Simulation summary

crystal, symmetry, case, functional, surface energy σ [J/m²]
TaSe3, P21/m, "(001) surface, ending in Se over Se and Se", r²SCAN+rVV10, 0.28
AsS2, "P-1, No. 2", "(-111) surface plane, terminated by AsS over S", r²SCAN+rVV10, 0.22
monoclinic InTaO4, -, "(001) surface plane, terminated by O over O and InTa", DFT (r2SCAN), 1.55
K3Mn2O8, "R-3m, No. 166", "(0001) surface plane, terminated by K over 3 O", DFT (r2SCAN), 0.25